Within HSE06 on r2SCAN geometries, an O atom (bonded to 2 Ga and 1 Zn; 2.72 Å from the defect) at an O vacancy holding two H (charge 0; as two H on metals; the missing O was bonded to 2 Ga and 1 Zn; nearest metals Ga at 1.8 Å, Zn at 2.0 Å, Ga at 2.8 Å, Zn at 3.2 Å and Zn at 3.3 Å) in amorphous Ga-Zn oxide (Ga:Zn = 1:5) (remark: such values missed their lab check; a learned potential made the glass; includes a lasting rearrangement of the glass; the sign means little, as η is near 1) is found to have an oxygen-17 quadrupolar coupling C_Q of -5.09 MHz.

Within r2SCAN with semicore states, an O atom (bonded to 3 Ga at 1.82 to 1.93 Å) (the higher in coupling of 2 such) in Ga$_2$O$_3$ in the amorphous phase (quenched sample no. 7, free of defects) (remark: such values missed their lab check; a learned potential made the glass) is found to have an oxygen-17 quadrupolar coupling C_Q of 6.18 MHz.

Within r2SCAN on HSE06 geometries, manganese on the lanthanum site in hexagonal lanthanum oxide (P$\bar{3}$m1) (q = -1, S = 5/2, approximately C_3v symmetry) is found to have a total lanthanum spin population of 0.04 electrons, a total manganese spin population of 4.59 electrons and a total oxygen spin population of 0.36 electrons.

Ru at the coincidence interface of Cu(111) with two sheets of 2H-MoS2 (A = 1.04 nm² per solute, coincidence lattice of 19:12 surface meshes, azimuthal rotation 6.6°, MoS$_2$ strained by -0.2% and -0.2%) was studied in rev-vdW-DF2 (remark: the same calculation in r2SCAN missed its lab check; an idealized interface, with no sites tried inside the MoS2), where its Rice-Wang change in work of separation per solute atom, solute on the Cu fracture surface (negative if embrittling) equals 0.42 eV.

Within RPBE on rescaled rev-vdW-DF2 geometries, the NbSi$_2$(10$\bar{1}$2) slab with one Rh atom substituted at the Nb site 0.7 Å below its Si-terminated surface (remark: the same calculation in rev-vdW-DF2 missed its lab check on pure metals) is found to have a Rh-for-Nb substitution energy vs. solid rhodium and niobium of -0.33 eV and a solute segregation energy (zero at the corresponding site 4.1 Å deep, negative where this site is more stable) of -1.15 eV.

Within BEEF-vdW on rev-vdW-DF2 geometries, an ordered monolayer of the alcohol C10H5F17O (R-OH → RO* + ½ H2, R = 1H,1H,2H,2H-perfluorodecyl) on bare Ta(110) (3.72 molecules per nm², 2 per cell) (remark: not checked against measurements) is found to have a monolayer formation energy per molecule from the uncoated substrate and the vapor (negative values favorable) of -2.71 eV and a work function of the surface without the monolayer of 5.01 eV.

Within PBEsol ΔSCF on r2SCAN geometries, Al on Ti's site next to Nb on Ti's site in tetragonal SrTiO3 (I4/mcm) (charge 0, atom: Al with 6 O at 1.92 to 1.93 Å, part of the defect) (remark: such values missed their lab check, which had only other elements) is found to have an Al 2p BE shift referenced to the aluminum-on-titanium defect with charge -1 of 0.00 eV.

Within HSE06 ΔSCF, an N atom (bonded to 3 Si at 1.71 to 1.80 Å; 0.0 Å from the defect's centre; 3.2 Å into the amorphous Si3N4 from the interface at the Ga face (0001) of GaN) at an N dangling bond (backed by two Si) (charge -1; 3.2 Å into the amorphous Si3N4 from the interface at the Ga face (0001) of GaN) in a stack of Si$_3$N$_4$ on the polar planes of GaN (remark: atoms' shifts narrowly missed their lab check; one small model of the interface; the defect has rebonded away from its first site; includes this model's interface dipole) is found to have a N 1s binding energy shift referenced to the average in the interior of defect-free GaN of -0.70 eV.

Within DD-PBE0 on HSE06 geometries, F on O's site next to Y on Zr's site in monoclinic ZrO2 (P21/c) (charge +1, spin 1/2, on the O site with 3 Zr at a mean 2.09 Å, about C1 symmetry, nucleus: Zr with 7 O at 2.05 to 2.28 Å, 2.18 Å from the atom with the most spin) (remark: the isotropic part is numerically unsure by about 3 MHz; the isotropic part lacks core polarization) is found to have a ⁹¹Zr isotropic hyperfine coupling constant of 9.56 MHz.

SiHCl$_3$* → SiHCl$_2$* + Cl* on the Ni-terminated (100) surface of δ-Ni$_2$Si (b < a < c setting) with 2.9 PF$_3$/nm² preadsorbed (slab area 1.05 × 10⁻¹⁴ cm² per cell) was studied in rev-vdW-DF2 (remark: this method missed its lab check on clean surfaces' barriers; the layer rearranges into a higher form than its reference, and a lower one may exist; an adsorbed state may be short-lived; it may split as it lands), where its E$_{TS}$ − E$_{IS}$, with the adsorbed reactant as initial state equals 0.45 eV.

Within PBEsol on r2SCAN geometries, a recoiling As atom in ordered In$_{0.5}$Ga$_{0.5}$As (CuAu-ordered zinc blende lattice, site with 2 Ga and 2 In neighbours, 144-atom simulation cell at 0 K, 11.9 eV recoil launched about 3° from [$\bar{1}$$\bar{1}$$\bar{1}$] and 2° from the nearest bond direction, its line passing 0.1 Å from the In atom 2.6 Å in front, single trajectory) (remark: not checked against measurements) is found to have an E$_{stored}$ (relaxed defect configuration) of 4.10 eV.

A surface N atom (bonded to H and 3 Ga; level with the adsorbate-free surface's top heavy atom) beside reacted HCl (split into Cl (on Ga) and H (on N)) on bare GaN(10$\bar{1}$0) surface (adsorbate coverage of 1.01 per nm²) was studied in r2SCAN ΔSCF on r2SCAN+rVV10 geometries (remark: its lab check passed, but had no case like this; other products may be lower), where its N 1s BE (vs. E$_{vac}$ of the adsorbate-free surface, one-point calibration to experiment) equals 402.67 eV, its XPS chemical shift of N 1s from the substrate component equals 0.88 eV, its initial-state contribution to the N 1s core-level shift relative to the substrate peak equals 0.14 eV and its final-state contribution to the N 1s core-level shift relative to the substrate peak equals 0.74 eV.

a single Re adatom on Au(111) was studied in transition-state theory on r2SCAN+rVV10 (remark: this method missed its lab check on barriers; the prefactor is assumed, and may be tenfold off), where its per-path rate constant for adatom exchange with a surface atom at 25 °C equals 20000 s⁻¹, its per-path rate constant for adatom exchange with a surface atom at 100 °C equals 820000 s⁻¹, its per-path rate constant for adatom exchange with a surface atom at 250 °C equals 5.5e+07 s⁻¹ and its per-path rate constant for adatom exchange with a surface atom at 400 °C equals 5.7e+08 s⁻¹.

Within HISS, silver on the hafnium site in ordered Hf$_{0.5}$Zr$_{0.5}$O$_2$ (Pc) (total magnetic moment 0 μB for q = -1 and 1 μB for q = -2) (remark: the host also self-traps holes; such values missed their lab check) is found to have an emission linewidth at 0 K for hole capture by the -2 charge state of 0.55 eV.

Within RPBE on r2SCAN geometries, Al on Zr's site at the coherent twin boundary through the cations on (111) in zirconium nitride (Fm$\bar{3}$m) (remark: not checked against measurements) is found to have a segregation energy at the site closest to the fault plane (negative = bound) of 1.301 eV and a segregation energy at the lowest-energy site near the fault (negative = bound) of -0.112 eV.

Within LAK ΔSCF on r2SCAN geometries, a Zn atom (neighbours O at 1.92, 1.92 and 1.93 Å; H at 1.67 Å; nearest metal Zn at 2.62 Å; 1.67 Å from the defect) at an O vacancy holding two H (charge +2; as one H on metal and a hydroxyl; the missing O was bonded to 1 In, 1 Ga and 2 Zn; nearest metals Zn at 1.9 Å, Zn at 2.0 Å, Ga at 2.2 Å, In at 2.4 Å and Ga at 3.5 Å) in amorphous In-Ga-Zn oxide (In:Ga:Zn = 1:4:1) (remark: not checked against measurements; a learned potential made the glass; the structure isn't a minimum in HSE06; without the cell's charged background, about 0.2 eV higher per unit of positive charge) is found to have a Zn 2p core-level binding energy shift relative to the Zn average in the defect-free film of 0.42 eV.

Within HSE06 + transition-state theory with r2SCAN prefactors, H_i in a-In-Sn-O (In:Sn = 9:1) (S6 (153-atom structural model)) (remark: a learned potential made the glass; the activation energy is too high, to judge by measurements on In-Ga-Zn oxides) is found to have an activation energy of the defect diffusion coefficient, charge +1, 100–400 °C of 1.42 eV and a log10 of the diffusion prefactor in cm²/s (charge +1, 100 to 400 °C) of -1.0.

The sodium–sulfur complex (Na$_\text{Zn}$–S$_\text{O}$) in zinc oxide (charge +3, C1 but nearly Cs symmetry, local vibrational mode: the 4th highest of 6 found about its light atoms, mostly of atoms other than the defect's S, in a phonon gap) was studied in r2SCAN (remark: further local modes may be missing), where its kinetic energy fraction of the mode localized on an O atom near the defect equals 0.48, its fraction of the mode's kinetic energy on an O atom 1.63 Å from the defect's S (larger fraction of 2 such atoms) equals 0.17 and its kinetic energy distribution (KED) fraction for the more weakly contributing of 2 O atoms located 1.63 Å from the defect S equals 0.14.

a (010) slab in vacuum with 9 cation layers cleaved from bulk θ-Al$_2$O$_3$ (space group C2/m) (indices in the a, b, c = 11.8, 2.9, 5.6 Å setting, adsorbate-free) was studied in r2SCAN+rVV10 (remark: not checked against measurements; the k-mesh can miss a band edge), where its E$_{vac}$ − E$_{CBM}$(bulk) averaged over both faces equals 2.95 eV.

The yttrium–yttrium complex (Y$_\text{Hf}$–Y$_\text{Hf}$) in zircon-type hafnium silicate (charge 0, spin 1, about C2h symmetry, nucleus: O with 1 Si at 1.59 Å, 1 Hf at 2.10 Å and 1 Y at 2.36 Å, 2.49 Å from the atom with the most spin, mean of 2 alike) was studied in HSE06, where its principal component of A(¹⁷O) with the smallest absolute value equals 1.65 MHz, its intermediate-magnitude principal value of the ¹⁷O hyperfine tensor equals 2.06 MHz, its largest-magnitude principal value of the ¹⁷O hyperfine tensor equals -4.18 MHz and its core-polarization contribution to the ¹⁷O isotropic hyperfine coupling constant equals 1.68 MHz.

A Zn atom (bonded to 4 O; to 5 O without the defect; 3.60 Å from the defect) at an O vacancy (charge 0; the missing O was bonded to 2 In and 2 Zn; nearest metals In at 1.9 Å, In at 1.9 Å, Zn at 2.2 Å, Zn at 2.3 Å and Ga at 3.4 Å) in amorphous InGaZnO$_4$ generated with a cooling rate of 3 K/ps was studied in r2SCAN (remark: such values missed their lab check; a learned potential made the glass), where its ⁶⁷Zn quadrupole coupling C_Q (eQV_zz/h) equals 28.7 MHz and its EFG asymmetry parameter η equals 0.31.

the gas-phase silylation Ti(N(CH3)2)2Cl2 + Si2H6 → Ti(N(CH3)2)(SiH3)Cl2 + SiH3N(CH3)2 was studied in ωB97M-V//ωB97X-D3(BJ), where its Eckart tunnelling factor κ at 100 °C for the highest TS equals 1, its Eckart tunnelling factor κ at 200 °C for the highest TS equals 1, its Eckart tunnelling factor κ at 300 °C for the highest TS equals 1 and its Eckart tunnelling factor κ at 400 °C for the highest TS equals 1.

Within HSE06 on r2SCAN+rVV10 geometries, Hf$_{0.5}$Zr$_{0.5}$O$_2$:La,H (antipolar Pbca, La = 6.25% of cations, H = 3.12% of anions) (zero pressure, one Hf$_{15}$Zr$_{15}$La$_2$O$_{62}$H$_2$ SQS) (remark: not checked against measurements) is found to have a computed band gap E$_g$ (counting any defect levels) of 5.4 eV.

An ordered monolayer of the phosphonic acid C6H7O3P (R-PO(OH)2 → RPO3* + H2, R = phenyl) on bare Al(111) (3.63 molecules per nm², 1 per cell) was studied in optB88-vdW on rev-vdW-DF2 geometries (remark: not checked against measurements; noisy by about 0.05 eV), where its work function of the surface without the monolayer equals 4.22 eV.

Within r2SCAN with semicore states, a Zn atom (bonded to 4 O at 1.90 to 2.00 Å) in In-Zn-O in the amorphous phase (In:Zn at. ratio 1:2) (quenched sample no. 6, free of defects) (remark: such values missed their lab check; a learned potential made the glass) is found to have a ⁶⁷Zn quadrupole coupling C_Q (eQV_zz/h) of 25.3 MHz.

Within r2SCAN with HSE06 band edges, Er on Ge's site in rutile GeO2 (P42/mnm) (in the growth that favours it most, with chemical potentials relative to the elements of -8.49 eV for Er and -3.25 eV for Ge) (remark: the guest's 4f shell is frozen; not checked against measurements) is found to have a ΔE$_f$(q = -1) with the Fermi energy at the VBM of 5.26 eV and a defect formation energy at mid-gap of 3.38 eV.

defect complex of N_O and H near the interface of amorphous Al$_2$O$_3$ on amorphous InGaZnO$_4$ (0.6 Å into the a-InGaZnO$_4$ from interface 2) was studied in r2SCAN (remark: one site in one model; includes a wider rearrangement of the stack; an unsure charge correction; the passivant doesn't stay bonded at the defect; not checked against measurements), where its H binding energy at fixed charge state q = +3 (free-atom reference, positive = bound) equals 3.78 eV and its H binding energy at fixed charge state q = +2 (free-atom reference, positive = bound) equals 4.62 eV.

An O atom (bonded to 3 Ga; 3.20 Å from the defect) at interstitial H (charge +1; as a hydroxyl; nearest metals Ga at 2.3 Å, Ga at 2.5 Å, Ga at 2.5 Å, Ga at 2.7 Å and Zn at 2.8 Å) in Ga-Zn-O in the amorphous phase (Ga:Zn at. ratio 2:1) was studied in r2SCAN (remark: such values missed their lab check; a learned potential made the glass; includes a lasting rearrangement of the glass), where its oxygen-17 quadrupolar coupling C_Q equals 6.43 MHz and its EFG asymmetry parameter η equals 0.36.

Within DD-PBE0 on HSE06 geometries, the magnesium–silicon complex (Mg$_\text{Si}$–Si$_\text{N}$) in beta-silicon nitride (charge -2, spin 1/2, on the N site with 3 Si at a mean 1.74 Å, about Cs symmetry, nucleus: N with 2 Si at 1.65 to 1.66 Å and 1 Mg at 1.95 Å, 2.8 Å from the atom with the most spin, mean of 2 alike) is found to have an isotropic hyperfine parameter A$_{iso}$ of ¹⁴N of 13.8 MHz, a nitrogen-14 anisotropic hyperfine parameter (A∥ − a)/2 of 2.63 MHz, a C$_Q$(¹⁴N) of 1.49 MHz and a ∫(ρ↑ − ρ↓) dV over the atom's Voronoi cell of 0.052 electrons.

Within r2SCAN with a full core hole, an O atom (of a hydroxyl; neighbours In at 2.09 Å (which has 6 O), Ga at 2.15 Å (5 O), In at 2.29 Å (6 O); H at 0.978 Å; 0.98 Å from the defect) at interstitial H (charge +1; as a hydroxyl; nearest metals Ga at 2.5 Å, In at 2.6 Å, Ga at 2.7 Å, In at 2.9 Å and Ga at 2.9 Å) in amorphous multicomponent oxide with In, Ga and Zn cations in a mole ratio of 2:3:1 (broadening of 1 eV, energy axis shifted so the ZnO peak matches experiment) (remark: such values missed their lab check; a learned potential made the glass) is found to have an O K-edge absorption onset at a cross section of 0.25 Mb of 533.77 eV, an O K-edge XAS intensity-weighted average energy (IWAE, 528–548 eV) of 539.40 eV, an E$_{peak}$ (O K-edge XAS, peak 1 of 2) of 535.4 eV and an O K-edge NEXAFS peak energy (2nd peak out of 2) of 538.1 eV.

The band of the rock of CH3 bonded to C (mixed with the wag of CH2 bonded to C and Zn; the 2nd highest in wavenumber of 4 such; one mode per cell) at the reacting site after the step ZnEt2 → ZnEt* + Et* on bare Ru(0001) (1.0 nm² cell) was studied in r2SCAN+rVV10 (remark: the product may have lower forms), where its proportion of the band due to the named motion equals 48 %.

An O atom (bonded to 2 In and 1 Ga; 2.61 Å from the defect) at an O vacancy with one H 4.3 Å away (charge +1; as H on metal; the missing O was bonded to 1 In and 2 Ga; the metals nearest to the vacant site are Ga at 1.9 Å, In at 2.0 Å, Ga at 2.3 Å, In at 2.9 Å and Ga at 3.5 Å) in In-Ga-O in the amorphous phase (In:Ga at. ratio 1:2) was studied in r2SCAN (remark: not checked against measurements; a learned potential made the glass; without the cell's charged background, about 0.2 eV higher per unit of positive charge; with the core hole its sign may differ), where its initial-state O 1s core-level shift (CLS) from the mean O binding energy in the defect-free film equals -0.12 eV and its initial-state O 1s core-level binding energy shift relative to the same atom in the defect-free structure equals 0.03 eV.